First-principles data

At the r²SCAN level, RbLaSi(CN₂)₄ [I4̄, #82] shows a quadrupole coupling size (La) of 24.1 MHz, a highest NQR line (La) of 5.17 MHz, a field gradient Vzz (Si) of 0.29 ×10²¹ V/m², a field gradient's asymmetry (Si) of 0.00, a field gradient Vzz (C) of -3.62 ×10²¹ V/m² and a field gradient's asymmetry (C) of 0.11.
At the r2SCAN+U level, RbMn(PO₄)₂ [P1̄, #2] shows a quadrupole coupling size (Mn) of 15.1 MHz, a highest NQR line (Mn) of 4.10 MHz, a field gradient Vzz (P) of -3.74 ×10²¹ V/m² and a field gradient's asymmetry (P) of 0.72.